First-principles data

| compound | system | theory | remark | log10 of the reverse rate constant in s⁻¹ at 300 °C, per site at unit coverages |
|---|---|---|---|---|
| dissociation of adsorbed Si$_2$H$_6$ into 2 adsorbed SiH$_3$ on Mo(110) at a F precoverage of 7.1 nm⁻² | slab area 1.12 × 10⁻¹⁴ cm² per cell | harmonic transition-state theory on rev-vdW-DF2 | this method missed its lab check on clean surfaces' barriers; the layer rearranges into a higher form than its reference, and a lower one may exist; an adsorbed state may be short-lived; further bonds break past the saddle | 3.1 |